orthorhombic Ti₅Si (100) surface in Cmmm, 9.8 Å thick layer; r2SCAN+rVV10; E_surf 2.0 J m-2
ThTlTe2Br in P21/m; PBEsol; volume 38 Å^3/atom
tetragonal LaScZn₂ in P4/mmm, neutral V_Sc center, 32-atom simulation cell; LDA; DOS within ~0.4 eV of EF 0.947 states/eV per atom
tetragonal SrVO₂H in P4/mmm, Ni_V center, 1 of 8 replaced; HSE06; DOS within ~0.4 eV of EF 0.133 states/eV per atom; spin polarization near EF 100 %; total spin magnetic moment of the cell 15 Bohr magnetons; maximum local spin moment 1.617 Bohr magnetons
YPt2Pd3 in R-3m, (0001) surface, 21.1 Å film; r2SCAN+SOC (remark: doubtful: it includes the strain energy of another functional's geometry); E_surf 1.5 J m-2
orthorhombic Mg₂SnGeN₄ in Pmn2₁, Au_Mg center, 1 of 8 replaced; r2SCAN; total spin magnetic moment of the cell 1 Bohr magnetons; maximum local spin moment 0.272 Bohr magnetons
tetragonal TiNb₇ in I4/mmm; PBEsol; wavenumber of the lowest-lying optical phonon at the Brillouin zone centre (negative if imaginary) 106.1 cm-1
orthorhombic Mg₅MnPt₆ (001) surface in Immm, 18.7 Å thick layer; PBEsol; DOS within ~0.2 eV of EF 0.344 states/eV per atom; spin polarization near EF -6.36 %; maximum local spin moment 3.852 Bohr magnetons
Ag2Al2S3Te in C2; PBEsol; ΘD (elastic) 242.2 K
trigonal Pb₂CdSeTe₂ (11-20) surface in P3m1, 4.4 Å thick layer; HISS; calculated Eg^dir 2.250 eV
orthorhombic Ga₂Al₃As₃Sb₂ in Imm2; PET-OMAD-S (machine-learned potential); volume 25 Å^3/atom
orthorhombic LaCuS₂ (100) surface in Pnma, 21.5 Å thick layer; r2SCAN+SOC; electron affinity (EA) 3.2 eV
BaFeSi3 in I4mm; PBEsol; bulk modulus K 96 GPa
trigonal NiCuSn₂ in P-3m1, Pb_Sn center, 1 of 18 replaced; r2SCAN; lattice constant a 4.027 Å; length of lattice vector c 5.071 Å; mean distance between the dopant and its 6 nearest neighbours 2.700 Å; change in average atomic volume 0.586 %
Ti2Pt3Zn2 in R-3m, Ga substituting for Zn, 1 in 8; PET-MAD-S 1.6 (machine-learned potential); substitutional energy -0.1 eV
triclinic NiCu₆ in P-1; PBEsol; DOS within ~0.4 eV of EF 0.480 states/eV per atom
orthorhombic CdHgZn₂Te₄ in Amm2; HSE06; calculated widest gap in the density of states around EF 1.177 eV; calculated highest occupied to lowest unoccupied eigenvalue gap 1.177 eV
BaIrIn2 in Cmcm, (001) surface, 8.1 Å film; HSE03+SOC; calculated band gap 0.0 eV
tetragonal Sc₂Ge (101) surface in P4/nmm, 10.6 Å thick layer; r2SCAN; work function φ 2.5 eV
monoclinic Cd₃Zn₂Te₄Se in Cm; GAM; me* 0.05 m₀
cubic ZrCo₄Cu in F-43m, Au_Cu center, 1 of 4 replaced; PBEsol+DMFT; largest screened d-shell local moment in the paramagnetic phase 0.607 Bohr magnetons; maximum equal-time d-shell moment 1.537 Bohr magnetons
rhombohedral Ca₂AuO₂Br in R-3m; PBEsol; calculated widest gap in the density of states around EF 2.770 eV; calculated highest occupied to lowest unoccupied eigenvalue gap 2.770 eV
trigonal Ta₂W₄CN₅ in P3m1; HSE06; DOS within ~0.4 eV of EF 0.282 states/eV per atom
trigonal TlCrOsO₆ (11-20) surface in P312, 7.6 Å thick layer; PBEsol; calculated band gap 0.5 eV